compound & symmetry & case & method & remark & result \\
\hline
Cu$_2$HgPbS$_2$Se$_2$ & Fmm2 & - & LAK & - & near-Fermi-level density of states (DOS, window half-width ≈ 0.2 eV) 0.243 states/eV per atom \\
V$_3$Mo$_3$Sn$_2$ & R32 & - & DFT (LDA) & - & near-Fermi-level density of states (DOS, window half-width ≈ 0.2 eV) 0.462 states/eV per atom \\
VSn2S5Se & P3m1 & - & rVV10 & - & near-Fermi-level density of states (DOS, window half-width ≈ 0.2 eV) 0.296 states/eV per atom; spin polarization P close to the Fermi level 88.97 %; maximum atom-resolved spin moment 1.192 μB \\
cubic Laves phase NbCr$_2$ & - & uniaxial strain ∥ [001]: +1.6%, transverse dimensions constant & MS-B86bl & - & near-Fermi-level density of states (DOS, window half-width ≈ 0.2 eV) 1.073 states/eV per atom; ΔE vs. the undeformed cell 2.763 meV per atom; σ (uniaxial, tension positive) 4.392 GPa \\
W2Rh2CuAl3 & P4mm & on the lattice of W2Ag2CuAl3 & DFT-r2SCAN & - & near-Fermi-level density of states (DOS, window half-width ≈ 0.2 eV) 0.493 states/eV per atom \\
Cu$_3$Sn & Pm$\bar{3}$m & - & mBEEF & - & near-Fermi-level density of states (DOS, window half-width ≈ 0.2 eV) 0.272 states/eV per atom; mean Fermi speed 11.13 10⁵ m/s \\
Hf2Ti2CN3 & Cmmm & - & DFT-PBEsol & - & near-Fermi-level density of states (DOS, window half-width ≈ 0.2 eV) 0.334 states/eV per atom; G$_H$ 187.9 GPa; aggregate Young's modulus Y (VRH) 458.6 GPa; Poisson's ratio (Voigt–Reuss–Hill average) 0.220; polycrystalline longitudinal sound velocity 7.294 km/s; polycrystalline shear wave velocity 4.368 km/s \\
ZrMoRu & I4mm & on the lattice of ZrTaRu & HSE12s & - & near-Fermi-level density of states (DOS, window half-width ≈ 0.2 eV) 0.691 states/eV per atom; mean Fermi speed 3.788 10⁵ m/s \\
Mg$_2$NiCu$_3$ & R$\bar{3}$m & - & DFT-PBEsol & - & near-Fermi-level density of states (DOS, window half-width ≈ 0.2 eV) 0.357 states/eV per atom; G$_H$ 53.68 GPa; aggregate Young's modulus Y (VRH) 139.1 GPa; elastic modulus C$_{11}$ 190.5 GPa; elastic modulus C$_{12}$ 79.08 GPa; elastic modulus C$_{13}$ 70.42 GPa \\
In4BiSb3 & I4mm & at 1.5 GPa & sX-LDA & - & near-Fermi-level density of states (DOS, window half-width ≈ 0.2 eV) 0.231 states/eV per atom \\
CsAgAsCl$_6$ & C2 & -0.5% strain applied along the [001] axis & DFT (LDA) & doubtful: the average over energy may be far from the value at the Fermi level itself, and can even change the other way & near-Fermi-level density of states (DOS, window half-width ≈ 0.2 eV) 0.572 states/eV per atom \\
Mo$_4$InC$_2$As & P$\bar{6}$m2 & with the lattice vectors of V$_4$InC$_2$As & DFT-HSE06 & - & near-Fermi-level density of states (DOS, window half-width ≈ 0.2 eV) 0.428 states/eV per atom \\
C$_3$GeSi$_6$ & R3m & - & DFT-r2SCAN & - & near-Fermi-level density of states (DOS, window half-width ≈ 0.2 eV) 0.144 states/eV per atom \\
La$_2$CuSi & Pmm2 & with the lattice vectors of La$_2$CuAl & DFT (LDA) & - & near-Fermi-level density of states (DOS, window half-width ≈ 0.2 eV) 0.783 states/eV per atom; mean Fermi speed 2.340 10⁵ m/s \\
CaCuPtSi$_2$ & I$\bar{4}$m2 & +2.4% equibiaxial strain in (001), other strain components zero & r2SCAN+SOC & - & near-Fermi-level density of states (DOS, window half-width ≈ 0.2 eV) 0.419 states/eV per atom; ΔE vs. the undeformed cell 14.13 meV per atom; average in-plane stress (tensile positive) 5.345 GPa \\
PtZn$_2$Al & P6$_3$/mmc & - & DFT-r2SCAN & - & near-Fermi-level density of states (DOS, window half-width ≈ 0.2 eV) 0.211 states/eV per atom \\
AgYScAl & F$\bar{4}$3m & with the lattice vectors of MgYScAl & rSCAN & - & near-Fermi-level density of states (DOS, window half-width ≈ 0.2 eV) 0.656 states/eV per atom; mean Fermi speed 3.291 10⁵ m/s \\
Hf$_2$NSe & P6$_3$/mmc & - & SCAN+rVV10 & - & near-Fermi-level density of states (DOS, window half-width ≈ 0.2 eV) 0.402 states/eV per atom \\
TaW$_4$N$_5$ & Amm2 & - & DFT-HSE06 & - & near-Fermi-level density of states (DOS, window half-width ≈ 0.2 eV) 0.385 states/eV per atom \\
β-molybdenum monoboride & - & - & WC & - & near-Fermi-level density of states (DOS, window half-width ≈ 0.2 eV) 0.455 states/eV per atom; mean Fermi speed 5.798 10⁵ m/s \\
GdTaSbO & P4/nmm & - & PBEsol+U & - & near-Fermi-level density of states (DOS, window half-width ≈ 0.2 eV) 0.551 states/eV per atom; spin polarization P close to the Fermi level 3.05 %; maximum atom-resolved spin moment 6.855 μB \\
hcp Ir & P63/mmc & +2.4% biaxial strain in the (11-20) plane & DFT-HSE06 & - & near-Fermi-level density of states (DOS, window half-width ≈ 0.2 eV) 0.980 states/eV per atom; mean Fermi speed 6.464 10⁵ m/s; ΔE vs. the undeformed cell 37.00 meV per atom; average in-plane stress (tensile positive) 17.07 GPa \\
TaTiRu$_6$ & P4/mmm & - & DFT-PBEsol & - & near-Fermi-level density of states (DOS, window half-width ≈ 0.2 eV) 1.185 states/eV per atom; G$_H$ 121.9 GPa; aggregate Young's modulus Y (VRH) 320.6 GPa; elastic modulus C$_{11}$ 394.6 GPa; elastic modulus C$_{12}$ 237.4 GPa; elastic modulus C$_{13}$ 236.3 GPa \\
Ti$_5$CuAl$_4$ & P4/mmm & - & DFT-r2SCAN & - & near-Fermi-level density of states (DOS, window half-width ≈ 0.2 eV) 0.769 states/eV per atom \\